{"formula": "zinc-blende GaP", "sg": "F-43m", "case": "Sn on Ga's site, charge +1", "xc": "DFT-PBEsol", "distance from Sn to P (the 4 nearest P) [Å]": 2.50, "stretching force constant between Sn and P (the 4 nearest P) [eV/Å²]": 7.4}
{"formula": "zinc-blende InP", "sg": "F-43m", "case": "Sn on In's site, charge +1", "xc": "DFT (r2SCAN)", "distance from Sn to P (the 4 nearest P) [Å]": 2.54, "stretching force constant between Sn and P (the 4 nearest P) [eV/Å²]": 5.9}